Calculated properties

Within DFT (r2SCAN), the (100) face of Ca<sub>3</sub>Si<sub>2</sub>O<sub>7</sub> (Ima2, No. 46) (terminated by half a layer of Ca, with O beneath, from the bulk band edges) is found to have an ionization energy of 6.66 eV.